Simulation summary

Calculations on ordered Mg₀.₂₅Cd₁.₇₅C (space group P-43m) with HSE06 (remark: doubtful: the cell and its end members may not have kept one structure) yield an enthalpy of mixing ΔH_mix from the Fm-3m end members Mg₂C and Cd₂C of -5.341 meV/atom.
Calculations on ordered Mg₀.₇₅Cd₁.₂₅C (space group P-43m) with HSE06 (remark: doubtful: the cell and its end members may not have kept one structure) yield an enthalpy of mixing ΔH_mix from the Fm-3m end members Mg₂C and Cd₂C of -20.10 meV/atom.